DFT results

Within PBEsol, SrTiO3 (space group Amm2) (remark: doubtful) is found to have a minimum nearest-neighbour distance for Ti of 1.903 Å.